Computed values

compound, symmetry, system, theory, mean distance from Cl to 2 W neighbours (for the defect's Cl) [Å]
2H-WSe2, P63/mmc, "Cl on Se's site next to Ta on W's site, 2H polytype, at the measured lattice, charge 0, Cs symmetry", RPBE, 2.477